Simulation summary

Rb2PtH6 (Fm-3m), (110) surface, 11.9 Å film by HSE06 → valence band maximum below the vacuum level 6.18 eV